Formula	Symmetry	Case	Theory	Result
triclinic GeS₄	P1, no. 1	-	r2SCAN+rVV10	volume 27 Å³ per atom
trigonal Zr₂CN₄	P3̄m1, no. 164	(101̄1)-oriented surface	DFT (r2SCAN)	surface energy γ 1.0 J/m^2
triclinic indium hafnium oxide In₂HfO₅	P1̄, no. 2	-	DFT (r2SCAN)	formation enthalpy -2.5 eV/atom
ScRhP	P-62m	-	DFT (r2SCAN)	shear elastic modulus 85 GPa; elastic modulus 219 GPa